Computed values

We ran r2SCAN ΔSCF on r2SCAN+rVV10 geometries on a surface Si atom (bonded to 3 N, and to F of the adsorbate; 0.4 Å below the adsorbate-free surface's top heavy atom) beside intact adsorbed CF4 on bare (0001)-oriented β-Si3N4 surface (surface coverage 0.67 nm⁻²) (remark: its lab check passed, but had no case like this; the surface is metastable, as it has a lower form; at best metastable, as a reacted form is lower) and found that its core-level Si 2p3/2 binding energy (from the vacuum level of the adsorbate-free surface, calibrated to one measured line) is 107.61 eV, its core-level Si 2p3/2 binding-energy shift (relative to the substrate's own line) is 0.80 eV, its initial-state part of the Si 2p3/2 shift (relative to the substrate's own line) is 0.72 eV and its final-state (screening) part of the Si 2p3/2 shift (relative to the substrate's own line) is 0.08 eV.
We ran r2SCAN+rVV10 on the band of the rock of CH3 bonded to Si (mixed with the rock of CH3 bonded to Mo and Si; the lower in wavenumber of 2 such; one mode per cell) at the reacting site after the step SiMe3(NMe2) → SiMe3* + NMe2* on bare Mo(110) (1.1 nm² cell) (remark: not checked against measurements; the product may have lower forms) and found that its infrared intensity (per cell, field normal to the surface) is 0.8 km/mol.
We ran harmonic transition-state theory on RPBE//rev-vdW-DF2 on the elementary step SiH4* → SiH3* + H* on the Si termination of NbSi2(10-12) at 16.9 nm⁻² Nb precoverage (slab cell with a surface area of 1.53 nm²) (remark: the surface itself rearranges; the layer rearranges into a lower form than its reference; an adsorbed state may be short-lived; it may split as it lands; counts from the reactant's rearranged layer; the layer is metastable) and found that its log10 of the forward rate constant in s⁻¹ (200 °C) is 12.9, its log10 of the forward rate constant in s⁻¹ (300 °C) is 12.9 and its log10 of the forward rate constant in s⁻¹ (400 °C) is 12.9.
We ran DD-PBE0 on HSE06 geometries on a defect pair of substitutional Ga on the Hf site and a H interstitial defect in ordered Hf0.5Zr0.5O2 (Pc, #7) (polar orthorhombic phase, Hf and Zr in alternate (001) planes, charge -1, spin 1/2, about C1 symmetry, nucleus: Zr with 7 O at 2.03 to 2.28 Å, 3.28 Å from the atom with the most spin) (remark: this charge is never the stable one; the isotropic part is numerically unsure by about 3 MHz; the isotropic part lacks core polarization) and found that its isotropic ⁹¹Zr hyperfine coupling a is -2.82 MHz.
When a C atom (bonded to H, C and N; one of 2 alike) of intact adsorbed 1,3-dimethylimidazol-2-ylidene on hydroxylated (001) surface of anatase TiO2 with 4.7 terminal OH groups per nm² (surface coverage 0.78 nm⁻²) is calculated with HSE06 ΔSCF on r2SCAN+rVV10 geometries (remark: not checked against measurements; the real surface's full reconstruction is left out; at best metastable, as a reacted form is lower), the core-level C 1s binding-energy shift (relative to C bonded to H, C and N in gaseous IMe) is 0.56 eV.
We ran PBEsol on polar Pca2₁ HfO2 containing Eu on 6.25% of cation sites together with compensating O-site vacancies on 1.56% of O sites (fully relaxed, one Hf30Eu2O63 SQS, uniform switching through the tetragonal P4_2/nmc structure) (remark: not checked against measurements; the tetragonal structure is distorted) and found that its switching barrier is 65.3 meV per formula unit, its energy of the reversed state relative to the start, with the dopants left in place is 23.1 meV per formula unit and its spontaneous polarization (half the charge switched along c) is 49.3 μC/cm².
We ran PBEsol ΔSCF on r2SCAN+rVV10 geometries on a C atom (in C4H12N2P; bonded to 3 H and N; one of 4 alike) of the adsorbed product of the step O-H* + P(NMe2)3 → O-P(NMe2)2* + HNMe2 on low-cristobalite SiO2 (101) facet terminated by single silanols at 4.9/nm² (surface coverage 0.61 nm⁻²) (remark: not checked against measurements; the product may have lower forms) and found that its core-level C 1s binding-energy shift (relative to C bonded to 3 H and N in gaseous P(NMe2)3) is 0.51 eV.
We ran r2SCAN on r2SCAN+rVV10 geometries on a C atom (bonded to 3 H and C; one of 3 alike) of intact adsorbed dicobalt hexacarbonyl tert-butylacetylene on bare (0001)-oriented ruthenium surface (surface coverage 0.63 nm⁻²) (remark: partly dissociated, with a bond stretched by over 18%; a charge-transfer final state, so the main line may lie higher) and found that its Bader charge of C (with the core hole, counting its charge) is -1.10 e and its adsorbate's gain of Bader electrons with the core hole (which overstates the charge transfer) is 0.69.
We ran a mean-field microkinetic model on r2SCAN+rVV10//rev-vdW-DF2 (worse than guessing on published processes) on rhodium thermal ALD on Rh(111), metal precursor [RhCl(CO)2]2, co-reactant CH3OH (doses: 10 Pa for 2 s then 100 Pa for 10 s, with 5 s purges) (remark: this model missed its lab check; the model has no sink for the precursor's carbon, so any that stays limits growth; the slab's lower magnetic state isn't used; unlimited, CVD-like growth from an endless supply of gas) and found that its net Rh growth per cycle (400 °C) is 15 atoms/nm².
When an ordered monolayer of the carboxylic acid C7HF5O2 (R-COOH → RCOO* + ½ H2, R = pentafluorophenyl) on bare (111)-oriented iridium surface (coverage 3.93 molecules nm⁻², 2 per surface cell) is calculated with BEEF-vdW on rev-vdW-DF2 geometries (remark: not checked against measurements; a thicker slab probably binds a little more strongly), the reaction energy per molecule (from the uncoated surface and the gas, negative if favourable) is -1.04 eV.
When the nitrogen vacancy with an added fluorine atom near the interface of SiO2 deposited on the polar faces of GaN (5.9 Å deep in GaN, interface 2, N-face (000-1) GaN/SiO2) is calculated with r2SCAN (remark: one site in one model; not checked against measurements), the passivation reaction energy (negative if exothermic) exchanging atoms with F2 molecules (Fermi level at mid-gap of GaN) is -4.31 eV and the passivation reaction energy (negative if exothermic) from HF, releasing 1/2 H2 (Fermi level at mid-gap of GaN) is -1.49 eV.
We ran HISS + transition-state theory with a kT/h prefactor on a Ge dangling bond (backed by two Ge and one Si) near the interface of SiO2 on relaxed Si0.25Ge0.75(001) (0.5 Å into the Si0.25Ge0.75 from interface 2, total charge 0, reaction: Ge• + HCl → Ge-Cl + H) (remark: one path at one site in one model; a route with other bond changes is lower; not checked against measurements) and found that its log10 of the zero-point-corrected forward rate per second (at 125 °C) is -1.6, its log10 of the zero-point-corrected forward rate per second (at 400 °C) is 4.6, its log10 of the zero-point-corrected reverse rate per second (at 125 °C) is 10.8 and its log10 of the zero-point-corrected reverse rate per second (at 400 °C) is 11.9.
We ran ωB97M-V/SMD//B3LYP-D4 on the intermediate in the aqueous cleavage of the Si-H bond of SiH2(GeH3)-H (a cluster model of SiGe) by water (helped by NH3) (3 further explicit waters, etchant at 1 mol/L, associative path; at this point: adduct) and found that its Si-H Wiberg bond order (bond to the leaving group) is 0.89, its intrinsic atomic orbital charge on the central Si is 0.73 e, its intrinsic atomic orbital charge on the leaving H is -0.19 e and its Si-O Wiberg bond order (new bond) is 0.43.
When an O vacancy near the interface of GeO2 on Ge(111) (2.3 Å into the amorphous GeO2 from interface 1, at a site bonded to 2 Ge) is calculated with r2SCAN (remark: one site in one model; one charge is only metastable; the same calculation in HSE06 missed its lab check), the transition level above valence band of Ge (+2/+1) is -0.61 eV, the transition level above valence band of Ge (+2/0) is -0.84 eV and the transition level above valence band of Ge (+1/0) is -1.07 eV.
We ran rev-vdW-DF2 on SiH3/Si-terminated TaSi2(10-12) with an Br precoverage of 7.9 nm⁻² (slab cell with a surface area of 1.53 nm²) (remark: the surface itself rearranges; an adsorbed state may be short-lived; the layer has a lower arrangement that the search missed; may include a further rebuilding of the surface) and found that its shortest bond from adsorbate Si to surface Si is 2.40 Å and its Si-H bond length within the adsorbate is 1.49 Å.
We ran r2SCAN+rVV10 on a substrate-free ZrO2 film with a thickness of 2 cation layers, cut parallel to the (001) plane of the polar Pca21 crystal (polar axis [001], (1×2) surface cell of 53 Å², 1 O²⁻ per cell transferred from the P− to the P+ surface, signs refer to the as-cut polarization) (remark: not checked against measurements; the film left that phase as it relaxed, and what it became depends on the search) and found that its mean bond length of O bound to 4 cations (at the polarization's positive face) is 2.22 Å and its mean Bader charge of O bound to 4 cations (at the polarization's positive face) is -1.38 e.
When gaseous CF2Br2 (name: dibromodifluoromethane) is calculated with G0W0@ωB97X-D3(BJ)//ωB97X-D3(BJ), the binding energy of occupied level 7 (counted from the highest, with levels of like energy grouped) is 16.1 eV, the binding energy of occupied level 8 (counted from the highest, with levels of like energy grouped) is 16.8 eV and the binding energy of occupied level 9 (counted from the highest, with levels of like energy grouped) is 19.0 eV.
When interstitial N2 in an amorphous In–Ga–Zn oxide with atomic ratio In:Ga:Zn = 1:3:2 is calculated with r2SCAN (remark: a learned potential made the glass; not checked against measurements; a lower hop is often missed; one hop doesn't show how mobile it is), the standard deviation over sites beside voids of the lowest single-hop barrier (charge 0, N2 moves to another place) is 0.90 eV.
We ran PBEsol on HSE06 geometries on a defect pair of substitutional Cu on the Zn site and substitutional Ga on the Zn site in zinc monoxide (charge +1, spin 1/2, about C1 symmetry, nucleus: Ga with 4 O at 1.84 to 1.87 Å, part of the defect, 3.37 Å from the atom with the most spin) and found that its quadrupole coupling eQVzz/h of ⁶⁹Ga is -7.43 MHz and its net spin on the atom (in its Voronoi cell) is 0.000 electrons.
We ran HSE06 on r2SCAN geometries on an O atom (bonded to 3 Ga; 3.60 Å from the defect) at interstitial H (charge +1; as a hydroxyl; nearest metals Ga at 2.4 Å, Ga at 2.5 Å, Ga at 2.7 Å, Ga at 3.1 Å and Ga at 3.4 Å) in a-Ga-Zn-O (cation ratio Ga:Zn = 5:1) (remark: such values missed their lab check; a learned potential made the glass; includes a lasting rearrangement of the glass) and found that its quadrupole coupling C_Q of ¹⁷O is 6.52 MHz.
When Si_Al near the a-Al2O3/a-SiO2 interface (4-coordinated site (all O) in amorphous Al2O3, 0.1 Å away from interface 2) is calculated with r2SCAN (remark: one site in one model; shallow levels aren't counted; includes a wider rearrangement of the stack), the stable charge with the Fermi level at the VBM of amorphous Al2O3 is 1 e and the stable charge with the Fermi level at the CBM of amorphous Al2O3 is -1 e.
When the etch step (*Ge)(*GeH)2GeF + HF(g) + HF(g) → (*GeH)2GeF2 + *GeH + HF(g) (HF breaking the Ge-Ge back bond, with a second HF as the proton's relay) on H/Ge(110) at a coverage of one H on every top-layer Ge atom (A_cell = 1.36 nm²) is calculated with r2SCAN+rVV10, the change in the cell's outward dipole (after the step, with any gaseous product gone, from the surface before the step) is -0.27 e Å.
We ran binary-encounter-Bethe (BEB) theory on Hartree-Fock orbitals with an ωB97M-V threshold on gaseous NBr2 (name: nitrogen dibromide) (remark: this method missed its lab check) and found that its peak total electron-impact ionization cross section is 9.33 Å².
We ran r2SCAN on a defect pair of substitutional B on the Mg site and substitutional Sc on the Mg site in magnesium monoxide (charge -1, Cs symmetry, local vibrational mode: the only one, mainly a stretch of O-B) and found that its share of the mode's kinetic energy (on the defect's B) is 0.53, its share of the mode's kinetic energy (on an O 1.38 Å from the defect's B) is 0.44 and its angle of the motion from a ⟨111⟩ direction (for the defect's B) is 26 degrees.